DFT (LDA) gives the Ca4Zr3O10 member of the Ruddlesden-Popper homologous series (stress-free) (remark: not checked against measurements; the Ruddlesden-Popper cell can't hold tilts that may lower it) an energy relative to 3 perovskite CaZrO3 + 1 rock-salt CaO of 324.8 meV per formula unit.